First-principles data

MgP2 (space group P43212); r2SCAN; static dielectric constant: 8.6
C12H10Br2FeN2O6 (space group P21/c); r2SCAN+rVV10 and HSE06; strongest infrared line: 3098 cm-1; strongest infrared line's intensity: 5964 km/mol; total infrared intensity: 19118 km/mol; highest polar longitudinal frequency: 3436 cm-1
P (phosphorus) (space group P-3m1), free holes; r2SCAN+SOC (remark: The undoped crystal's own electrons and holes change the coefficient by 10 μV/K or more up to 10¹⁹ per cm³ at 600 K and up to 10²⁰ at 900 K, and the second set's often at heavier doping and lower temperature too. Those values, of which some even have their sign reversed, hang on the gap, and on giving electrons and holes the same relaxation time. r2SCAN usually makes a gap too narrow. HSE06 gives these bands a gap of 0.81 eV); Seebeck coefficient at 300 K (doping 1e+18 per cm³): 548 μV/K; Seebeck coefficient at 300 K (doping 1e+19 per cm³): 359 μV/K; Seebeck coefficient at 300 K (doping 1e+20 per cm³): 165 μV/K; Seebeck coefficient at 300 K (doping 1e+21 per cm³): 31 μV/K
Ca4ZnO5 (space group I4), free holes; r2SCAN+SOC; Seebeck coefficient at 900 K (doping 1e+18 per cm³): 875 μV/K; Seebeck coefficient at 900 K (doping 1e+19 per cm³): 677 μV/K; Seebeck coefficient at 900 K (doping 1e+20 per cm³): 479 μV/K; Seebeck coefficient at 900 K (doping 1e+21 per cm³): 281 μV/K